DFT results

According to MACE-MPA-0 (machine-learned potential), Ge<sub>2</sub>AlTaO<sub>6</sub> (space group P4/mmm, tetragonal) has a lowest optical phonon at the zone centre (negative if imaginary) of -254.4 cm⁻¹.

At the PBEsol level, delafossite CuRhO<sub>2</sub> shows a lowest optical phonon at the zone centre (negative if imaginary) of 135.7 cm⁻¹.

At the PET-OMat-S (machine-learned potential) level, Li<sub>3</sub>LaBi<sub>2</sub> (space group P-3m1, trigonal) (biaxially strained by +2% in the (0001) plane) (remark: without LO-TO splitting) shows a highest zone-center phonon of 315 cm-1.

According to LDA, 2H-MoTe2 (space group P63/mmc) (-2% biaxial strain in the (0001) plane) has an energy relative to the unstrained cell of 10.70 meV/atom and a mean in-plane stress, positive in tension of -3.567 GPa.